Simulation summary

HSE06, as a correction to r2SCAN+rVV10 predicts that a (100)-oriented surface of HInO5Se [P21/c] (remark: about 0.9 eV more on a face of like energy) has an ionisation energy by HSE06 of 9.62 eV and an electron affinity by HSE06 at the most stable face of 4.73 eV.
QSGW gives NaBeN (sodium beryllium nitride) [Cmce] a calculated band gap of 4.24 eV.
DFT-r2SCAN predicts that a (010)-oriented surface of Be2N3P [Cc] has an ionization potential of 6.81 eV.
r2SCAN+rVV10 gives a (001)-oriented surface of LiNb2S4 (lithium niobium sulfide) [C2/m] a surface energy of 0.46 J/m².
DFT-r2SCAN gives a (110)-oriented surface of Nb10O23 (niobium oxide) [C2/m] a surface energy of 0.85 J/m².
HSE06+D3 gives AgCl31Re8Se8Te8 [P1] a calculated band gap of 2.14 eV.
r2SCAN+U predicts that LiCuO2 (lithium copper oxide) [P-1] has a formation energy of -1.24 eV per atom.
DFT-r2SCAN predicts that ScHf3C4 [Pm-3m] has a net magnetic moment of 0.00 μB per atom.